Compound & Space group & Theory & Bulk modulus K [GPa] \\
\hline
tetragonal ReCuAl$_{2}$ & I-4m2 & DFT (r2SCAN) & 187 \\